First-principles data

Formula, Symmetry, System, Functional, Remark, Result
Zn-site Sn near the a-Al₂O₃/a-InGaZn₄O₇ interface, -, "1.4 Å into the amorphous InGaZn4O7 from interface 2, at a site bonded to 4 O, Fermi level at the VBM of amorphous InGaZn4O7, against grey Sn and hcp Zn", HISS, one site in one model; includes a wider rearrangement of the stack; not converged with the cell's size; a hybrid's energy for a metal is a doubtful reference; not checked against measurements, E_f (q = +2) -4.20 eV
adsorbed SiIN(C(CH₃)(NCH₃))(CH₃) on the Co/Si-terminated (110) surface of CoSi₂, -, -, rev-vdW-DF2, this method missed its lab check, "formation energy referenced to gas-phase CH₄, NH₃, SiH₄, HI and H₂ 1.46 eV"
interstitial hydrogen near the Si₂N₂O/Si(001) heterointerface, -, "distance 0.8 Å into a-Si₂N₂O from interface 1, bonding: 1 Si (charge +1), 1 Si (charge -1), E_F = VBM of Si, referenced to H₂ molecules", HISS, one site in one model; not checked against measurements, E_f (q = -1) 1.48 eV
interstitial O near the interface of SiO2 on Si(111), -, "0.7 Å into the Si from interface 1, bonded to 2 Si at charge 0, bonded to 2 Si at charge -2, Fermi level at the VBM of Si, against O2 molecules", HSE, one site in one model; its rebonding leaves an atom further out short of a bond; not checked against measurements, E_f (q = -1) 0.13 eV; E_f (q = -2) 1.47 eV
SiH2Cl adsorbed on Co/Si-terminated CoSi(100) precovered with 4.3 PF3 per nm², -, 1.17 nm² cell, optB88-vdW//rev-vdW-DF2, the same calculation in rev-vdW-DF2 missed its lab check on clean surfaces, formation energy w.r.t. SiH₄(g) + HCl(g) + H₂(g) -1.73 eV; change in E_ads with respect to the pristine surface (positive = less strongly bound) 0.39 eV
"one added water molecule, intact or split into two hydroxyls, in amorphous Ga-Zn oxide (Ga:Zn = 1:2)", -, "at a site beside a void where it rests at charge 0 as two hydroxyls, with O bonded to Zn at 1.98 Å, Zn at 2.00 Å, Zn at 2.11 Å, and O bonded to Zn at 1.89 Å, Zn at 1.94 Å, Zn at 2.22 Å, Fermi level at the conduction band minimum, against water vapour", HSE, "a learned potential made the glass; not checked against measurements, and a related check on crystals missed; without dispersion; one site in one model", E_f (q = 0) -1.30 eV
interstitial O near the interface of SiO₂ with the ±c faces of 4H-SiC, -, "5.0 Å into the amorphous SiO2 from interface 2, the C face, (000-1), of 4H-SiC against SiO2, bonded to 2 Si at charge 0, bonded to 2 Si at charge -2, Fermi level at the VBM of 4H-SiC, against O2 molecules", HISS, one site in one model; includes a wider rearrangement of the stack; the defect moves or rebonds away from this site; not converged with the cell's size; its depth differs with its charge; not checked against measurements, E_f (q = -2) 6.19 eV
interstitial Si near the interface of Si4O5N2 on Si(001), -, "1.6 Å into the Si from interface 1, bonded to 5 Si at charge +2, bonded to 4 Si at charge -1, Fermi level at the VBM of Si, against Si", HSE, one site in one model; the defect moves or rebonds away from this site; not checked against measurements, E_f (q = +1) 2.88 eV; E_f (q = 0) 3.23 eV; E_f (q = -1) 4.66 eV
F on O's site in amorphous In-Ga-Zn oxide (In:Ga:Zn = 3:1:2), -, "at an O site originally bonded to In at 2.08 Å, In at 2.16 Å, In at 2.20 Å, In at 2.28 Å, Fermi level at the conduction band minimum, against ½F2 and ½O2", HISS, a learned potential made the glass; not checked against measurements; one site in one model, E_f (q = +1) -0.44 eV
O vacancy near the Al₂O₃/As-terminated In₀.₅Ga₀.₅As(001) interface, -, "3.6 Å into the amorphous Al2O3 from interface 2, the lower As-terminated (001) face of In0.5Ga0.5As against Al2O3, at a site bonded to 3 Al, Fermi level at the VBM of In0.5Ga0.5As, against O2 molecules", HISS, one site in one model; includes a wider rearrangement of the stack; not checked against measurements, E_f (q = +1) 6.57 eV
tmm adsorbed on Hf/N-terminated HfN(100), -, tmm: trimethylenemethane, r2SCAN+rVV10//rev-vdW-DF2, the same calculation in rev-vdW-DF2 missed its lab check, E_form using CH₄ gas and H₂ gas as references 2.32 eV
an O vacancy near the interface of HfO2 on GaN(0001), -, "2.1 Å into the amorphous HfO2 from interface 2, the N face, (000-1), of GaN against HfO2, at a site bonded to 3 Hf, Fermi level at the VBM of GaN, against O2 molecules", HSE, one site in one model; a lower structure may be missing; not checked against measurements, E_f (q = +2) 1.10 eV
"near-interfacial silicon vacancy in a SiO₂/Si₀.₅Ge₀.₅ heterostructure ((001) orientation, Si₀.₅Ge₀.₅ strained in plane to match silicon)", -, "4.9 Å from interface 1 on the Si₀.₅Ge₀.₅ side, 2×Ge + 2×Si neighbours, ε_F at the Si₀.₅Ge₀.₅ VBM, vs. Si", HSE, one site in one model; a nearby site is lower; a lower state of another sort isn't counted; a broken-symmetry spin state; not checked against measurements, E_f (q = 0) 3.37 eV
CH₃C(O)₂CHC(CH₃)O(ads) on Pt(111), -, -, RPBE//rev-vdW-DF2, the same calculation in rev-vdW-DF2 missed its lab check, formation energy w.r.t. CH₄(g) + H₂O(g) + H₂(g) 8.85 eV
HCOO on C₆H₆-precovered Mo(321) (1.2 C₆H₆/nm²), -, 1.67 nm² of surface per periodic cell, rev-vdW-DF2, this method missed its lab check on clean surfaces, formation energy w.r.t. H₂O(g) + CH₄(g) + H₂(g) -0.47 eV
cyclic adsorbate cyclo[C(CH₃)N(CH₃)SiHN(CH₃)] on a Ni(111) slab, -, -, rev-vdW-DF2, "this method missed its lab check; some starts fell apart, so it may be short-lived", "E_f (vs. CH₄(g), NH₃(g), SiH₄(g), H₂(g)) 2.37 eV"
Ni₂Al₃, "P3̄m1, no. 164", neutral Al vacancy, r²SCAN, not checked against measurements, E_form vs. elemental bulk Al 3.22 eV
Rh(PF₃)₂(ads) on Rh(100), -, -, rev-vdW-DF2, this method missed its lab check; a ligand is bound by another atom than usual, "formation energy referenced to solid Rh and gas-phase HF, PH₃ and H₂ -5.44 eV"
"CHNH(ads) on (Al,Ni)-terminated NiAl(110) with Al(CH₃)(ads) already present at 5.3 nm⁻²", -, 0.94 nm² of surface per periodic cell, r2SCAN+rVV10//rev-vdW-DF2, the same calculation in rev-vdW-DF2 missed its lab check on clean surfaces, formation energy w.r.t. CH₄(g) + NH₃(g) + H₂(g) 1.58 eV; change in E_ads with respect to the pristine surface (positive = less strongly bound) 0.07 eV
substitutional Hf on the Si site near the Si(001) surface covered with HfO₂, -, "1.3 Å into the Si from interface 2, the lower (001) face of Si against HfO2, at a site bonded to 4 Si, Fermi level at the VBM of Si, against hcp Hf and Si", r²SCAN, one site in one model; includes a wider rearrangement of the stack; not checked against measurements, E_f (q = 0) 1.86 eV; E_f (q = -1) 2.72 eV; E_f (q = -2) 3.56 eV
interstitial O near the orthorhombic Hf₀.₅Zr₀.₅O₂(100)/amorphous SiO₂ interface, -, "0.8 Å into the amorphous SiO2 from interface 2, bonded to 1 O + 1 Si at charge +2, bonded to 1 Hf + 2 Si at charge -2, Fermi level at the VBM of orthorhombic Hf0.5Zr0.5O2, against O2 molecules", r²SCAN, one site in one model; not checked against measurements, E_f (q = +1) -0.30 eV; E_f (q = 0) 0.39 eV; E_f (q = -1) 2.76 eV
atomic H adsorbed on Al-terminated γ-TiAl(110) precovered with 8.8 H per nm², -, 1.37 nm² of surface per periodic cell, rev-vdW-DF2, this method missed its lab check on clean surfaces, ΔE_f (vs. H₂(g)) -0.19 eV; change in E_ads with respect to the pristine surface (positive = less strongly bound) 0.38 eV
substitutional Ga on the Al site near the interface of Al₂O₃ on GaN(0001), -, "0.9 Å into the amorphous Al2O3 from interface 2, the N face, (000-1), of GaN against Al2O3, at a site bonded to 1 N + 3 O, Fermi level at the VBM of GaN, against α-Ga and fcc Al", HISS, one site in one model; a hybrid's energy for a metal is a doubtful reference; not checked against measurements, E_f (q = 0) 2.67 eV
SiF₃(ads) on Ir(100), -, -, rev-vdW-DF2, this method missed its lab check, formation energy w.r.t. HF(g) + SiH₄(g) + H₂(g) -5.21 eV